Computed values

formula, symmetry, case, method, remark, result
zinc-blende ZnS, F-43m, Y on Zn's site, DFT (r2SCAN), -, Bader charge of the Y atom in charge state +1 1.99 e
dissociation step *Ir(CO)₂ → *Ir(CO) + *CO on the (100) facet of Ir, -, -, rev-vdW-DF2, this method missed its lab check; DFT didn't follow the whole path, E_a from the adsorbed reactant 0.08 eV
"rearranged form of bare monoclinic HfO2(001), then modified (added HCl: 0.9 per nm²)", -, "recoil ejection of H from the surface, kick along the outward normal to the H atom, which has 1 H-O bond to the surface and is outermost, 1.06 nm² cell at 0 K, one trajectory after a recoil of 5.566 eV", r²SCAN molecular dynamics, -, net potential-energy increase ΔE_p after 1.82 fs 2.54 eV; net potential-energy increase ΔE_p after 4.69 fs 4.58 eV; net potential-energy increase ΔE_p after 9.85 fs 5.19 eV; net potential-energy increase ΔE_p after 17.45 fs 5.34 eV
"Si(110), with one H on each top Si atom, then modified (added HCl: 2.4 per nm²)", -, "recoil ejection of SiHCl2 from the surface, kick along the outward normal to the group SiHCl2 as a whole, which has 1 Si-Si bond to the surface and whose Si lies 1.19 Å below the highest atom, 1.25 nm² cell at 0 K, one trajectory after a recoil of 6.352 eV, the departing fragment being the kicked atoms with any ligands that hung on them, less any that have broken away", r²SCAN molecular dynamics, -, upward displacement of the departing fragment at t = 145.99 fs 3.53 angstrom; upward displacement of the departing fragment at t = 187.79 fs 4.00 angstrom
vanadium trialuminide, I4/mmm, "(1 1 0)-oriented surface, D022 structure, 15.9 Å slab, relaxed in the 1×1 cell, cut between atomic planes 1.32 Å apart, with Al outermost on one side and V and Al on the other, on the side cut with Al outermost, for the outermost Al atom", DFT (r2SCAN), r2SCAN probably overstates the clean faces' magnetism, z − z_bulk (z along the outward surface normal) -0.05 angstrom; displacement parallel to the surface from the ideal bulk site 0.00 angstrom; q_Bader -0.19 e; nearest-neighbour Al-Al distance 2.596 angstrom; atomic magnetic moment 0.00 Bohr magnetons
amorphous InGaO_x (In/Ga = 3/1), -, "O atom (neighbours In at 2.10 Å (which has 5 O), In at 2.13 Å (6 O), In at 2.14 Å (5 O); 2.3 Å from the defect) at interstitial H (charge -1; as H on metal; nearest metals Ga at 1.6 Å, In at 2.3 Å, In at 3.0 Å, Ga at 3.4 Å and In at 3.5 Å)", r²SCAN ΔSCF, "not checked against measurements; a learned potential made the glass; usually not the lowest form at this charge; includes a lasting rearrangement of the glass; without the cell's charged background, about 0.2 eV higher per unit of positive charge", O 1s core-level shift (CLS) from the mean O binding energy in the pristine film -1.00 eV
amorphous InZnO_x (In/Zn = 1/2), -, "O atom (bonded to 1 In and 3 Zn; 3.47 Å from the defect) at interstitial H (charge +1; as a hydroxyl; nearest metals Zn at 2.3 Å, Zn at 2.5 Å, In at 2.7 Å, In at 2.7 Å and In at 2.7 Å)", HSE06 on r²SCAN geometries, "such values missed their lab check; a learned potential made the glass; the sign means little, as η is near 1", oxygen-17 quadrupolar coupling C_Q 2.58 MHz
amorphous In-Ga-Zn oxide (In:Ga:Zn = 3:1:2), -, "O atom (bonded to 1 In, 1 Ga and 2 Zn; 3.93 Å from the defect) at interstitial H (charge -1; as a hydroxyl; nearest metals Ga at 2.4 Å, Ga at 2.5 Å, In at 2.6 Å, In at 2.7 Å and Zn at 3.2 Å)", HSE06 on r²SCAN geometries, "such values missed their lab check; a learned potential made the glass; it may ionize in a larger cell; metals trap two of the electrons, and in HSE06 such forms are almost never as stable as charge +1", oxygen-17 quadrupolar coupling C_Q -4.69 MHz